{"compound": "GeSn3O4", "system": "two-dimensional crystal", "method": "PW91", "IP [eV]": 5.41}
{"compound": "Y4Bi3Sb", "space_group": "No. 221", "system": "+3% shear strain between [110] and [001]", "method": "DFT (LDA)", "tangential stress [GPa]": 0.458}
{"compound": "Sc8AlInN10", "space_group": "No. 166", "system": "at 9 GPa", "method": "DFT-PBE", "V/N [Å^3/atom]": 10.9}
{"compound": "TiW3Si8", "space_group": "No. 71", "method": "PET-OMat-S (machine-learned potential)", "modulus of rigidity (Hill average) [GPa]": 143.4, "VRH-averaged elastic modulus E [GPa]": 345.7, "Poisson's ratio νH in the Hill approximation": 0.205, "longitudinal sound velocity vl (polycrystalline) [km/s]": 6.829, "S-wave velocity of the polycrystalline material [km/s]": 4.159, "Debye temperature from elastic constants [K]": 570.9}
{"compound": "MgInAlO4", "space_group": "No. 160", "method": "SevenNet-l3i5 (machine-learned potential)", "V/N [Å^3/atom]": 11.5}
{"compound": "Nb3Mo3AgAl", "space_group": "No. 25", "method": "PET-OMat-S (machine-learned potential)", "modulus of rigidity (Hill average) [GPa]": 52.39, "VRH-averaged elastic modulus E [GPa]": 142.4, "Poisson's ratio νH in the Hill approximation": 0.359, "longitudinal sound velocity vl (polycrystalline) [km/s]": 5.253, "S-wave velocity of the polycrystalline material [km/s]": 2.461, "Debye temperature from elastic constants [K]": 321.9}
{"compound": "MoSeTe", "system": "two-dimensional crystal, +4.5% biaxial strain in its plane", "method": "DFT-PBE", "electron work function [eV]": 4.82}
{"compound": "triiron silicide", "space_group": "No. 221", "method": "DFT-PBEsol", "formation enthalpy [eV atom⁻¹]": -0.31, "experimental value": "Fe3Si (Fm-3m): formation enthalpy = -93.72 kJ/mol"}